Calculated properties

When H_i in amorphous InGaZnO₄ (q = +1, hydroxyl with O–Ga = 1.87 Å and O–In = 2.10 Å, next O at 1.73 Å from H) is calculated with r2SCAN meta-GGA (remark: a learned potential made the glass; this method's wavenumbers just missed their lab check), the calculated harmonic O-H stretch frequency is 3120 1/cm, the O–H bond distance is 0.995 Å and the QTAIM charge of H is 0.62 e.
When La₃HfSb₅ in #193 (relaxed using the r2SCAN functional) is calculated with GGA-PBEsol (remark: without dispersion, so weakly bound layers or chains may lie too far apart), the a-axis ρ₀λ figure of merit in the constant-mean-free-path approximation is 75.2 ×10⁻¹⁶ Ω m², the c-axis ρ₀λ figure of merit in the constant-mean-free-path approximation is 19.9 ×10⁻¹⁶ Ω m² and the ρλ (constant λ, from direction-averaged σ) is 39.0 ×10⁻¹⁶ Ω m².
We ran r2SCAN+rVV10 on O₂ adsorbate on a substrate-free WSe₂ monolayer (molecularly adsorbed at 0.66 per nm²) (remark: not checked against measurements) and found that its adsorbate binding energy Eb (more negative = stronger binding) is -0.11 eV.
We ran B2GP-PLYP-D3(BJ)//ωB97X-D3(BJ) on the gas-phase dissociative electron attachment e⁻ + Co(acac)2 → Co(acac)⁻ + acac (acac: acetylacetonato) (remark: not checked against measurements) and found that its thermochemical threshold Eth(0 K) is 4.54 eV.
When a Zn interstitial in BN (boron nitride) in #216 (1E20 defects/cc, defect charge +2, free-carrier scattering off) is calculated with HSE06 (partly with r2SCAN force constants) + T-matrix and Boltzmann transport (remark: the same calculation in r2SCAN missed its lab check on dopants that give free carriers; the defect's scattering is probably a little low; from a small supercell, whose images affect the defect strongly), the kL (T = 300 K, boundary scattering length 20 nm) is 50.1 W/m-K, the kL (T = 300 K, boundary scattering length 100 nm) is 106 W/m-K and the kL (T = 300 K, boundary scattering length 1000 nm) is 167 W/m-K.
We ran r2SCAN ΔSCF on a vacancy of Ti next to interstitial H in rutile TiO2 in P42/mnm (charge -3, atom: O with 1 H at 0.98 Å and 2 Ti at 1.97 to 2.01 Å, 1.0 Å from the defect) (remark: such values missed their lab check) and found that its ΔBE(O 1s) vs. defect-free bulk is 1.09 eV, its initial-state contribution to the O 1s core-level shift relative to the perfect crystal is 0.17 eV and its screening contribution to the O 1s binding-energy shift with respect to the pristine crystal is 0.92 eV.
When an O vacancy (charge +1; the missing O was bonded to 3 Ga; nearest metals Ga at 1.9 Å, Ga at 2.0 Å, Ga at 2.2 Å, Ga at 3.1 Å and Ga at 3.3 Å) in amorphous form of Ga₂O₃ is calculated with r2SCAN meta-GGA (remark: not checked against measurements; a learned potential made the glass; this form is never the stable one in HSE06), the overall ESR hyperfine broadening from In, Ga and H nuclei (standard deviation σ) is 107.5 mT, the standard deviation σ of the entire In, Ga and H hyperfine pattern in ESR after removing the nucleus with the largest contribution is 8.0 mT and the effective fraction of the ~180-atom cell over which the spin is delocalised (participation ratio) is 0.028.
We ran optB88-vdW//r2SCAN+rVV10 on the reaction Hf(OiPr)4 → Hf(OiPr)3* + OiPr* (Hf(OiPr)4 = tetraisopropoxohafnium) on amorphous Al2O3 with 7.2 OH per nm² (2.22 nm² cell) (remark: r2SCAN+rVV10 missed its lab check on barriers; a higher saddle may lie on the way; an unconfirmed saddle; one patch of a glass that a learned potential made; other bonds change too; the saddle may be that of another motion; the slab has a lower form) and found that its ΔE‡ relative to the separated reactants is -2.68 eV.
When gaseous SiI3N(C(CH3)(NCH3))(CH3) (10 Pa in N₂ diluent (100 Pa)) is calculated with unimolecular rate theory on PBE0-D3(BJ) (remark: the same calculation in ωB97M-V missed its lab check on main-group rates; faster routes may be missing), the upper-limit log10 k_tot (k_tot in s⁻¹), single-step unimolecular dissociation, all channels, 100 °C is -19.3, the upper-limit log10 k_tot (k_tot in s⁻¹), single-step unimolecular dissociation, all channels, 200 °C is -11.5, the upper-limit log10 k_tot (k_tot in s⁻¹), single-step unimolecular dissociation, all channels, 300 °C is -6.4, the upper-limit log10 k_tot (k_tot in s⁻¹), single-step unimolecular dissociation, all channels, 400 °C is -2.8 and the conservative (lower-bound) decomposition temperature, total one-step unimolecular rate of 0.01 s⁻¹ is 430 °C.
When gaseous BH2OCH(CH2N(CH3)2)(CH3) is calculated with ωB97X-D3(BJ), the μ_tot is 5.29 D.
When the reaction Si-O + H2 → Si-H + H-O of one molecule with one Si-O bond in phosphosilicate glass (PSG) with P:Si = 1:8 (Si₃₂P₄O₇₄ model) (one typical bond, r = 1.62 Å, θ(Si–O–Si) = 137°, nearest neighbors of attacked Si: 4 O, of leaving O: 2 Si) is calculated with transition-state theory on r2SCAN+rVV10 (remark: not checked against measurements; the glass is a bond-switching model; no tunnelling or back reaction), the common logarithm of the preexponential factor A in s⁻¹ (T = 25 °C, zero-point contribution included) is 11.7, the log10(k/s⁻¹) at 400 °C, with the molecule already next to the bond is -8.0, the log10(r/s⁻¹) for the per-bond rate r at 400 °C and an equilibrium gas pressure of 1 bar is -13.9, the common logarithm of the preexponential factor A in s⁻¹ (T = 400 °C, zero-point contribution included) is 11.6, the log10(k/s⁻¹) at 900 °C, with the molecule already next to the bond is 0.2 and the log10(r/s⁻¹) for the per-bond rate r at 900 °C and an equilibrium gas pressure of 1 bar is -5.1.
We ran ωB97M-V//ωB97X-D3(BJ) on the gas-phase dissociation WCl5(SMe2)⁻ → WCl5⁻ + Me2S (remark: not checked against measurements; far from the other functionals) and found that its ΔE_diss(0 K) is 0.82 eV.